[r²SCAN] MgY2Ni [P4/mmm]: formation energy = -0.2 eV/atom